First-principles data

At the DFT-PBEsol level, ScZrRuIr (F-43m) (remark: doubtful) shows a Fermi velocity averaged over the Fermi surface of 3.566 10⁵ m/s.
At the MS-B86bl level, LuSi (Cmcm) (in the HfSi lattice) (remark: doubtful) shows a Fermi velocity averaged over the Fermi surface of 4.323 10⁵ m/s.
At the optB88-vdW level, ordered YIn0.5Al0.5 (Amm2) (in the Y2InSn lattice) (remark: doubtful) shows a Fermi velocity averaged over the Fermi surface of 2.616 10⁵ m/s.
According to hybrid DFT (HSE06), Ca2CuIn (P4/mmm) (remark: doubtful) has a Fermi velocity averaged over the Fermi surface of 4.814 10⁵ m/s.
At the DFT (r2SCAN) level, ordered Hf0.5Ti0.5Ru (Fm-3m) ((001) in-plane biaxial strain of +1.2%) (remark: doubtful) shows a Fermi velocity averaged over the Fermi surface of 5.002 10⁵ m/s.
At the hybrid DFT (HSE06) level, ScInSnAl (Pmmm) (remark: doubtful) shows a Fermi velocity averaged over the Fermi surface of 5.977 10⁵ m/s.
At the DFT (r2SCAN) level, Ca2IrB (R3m) (remark: doubtful) shows a Fermi velocity averaged over the Fermi surface of 3.869 10⁵ m/s.
At the DFT-PBEsol level, AuIn2 (P4/mmm) (on the lattice of PdIn2) (remark: doubtful) shows a Fermi velocity averaged over the Fermi surface of 10.84 10⁵ m/s.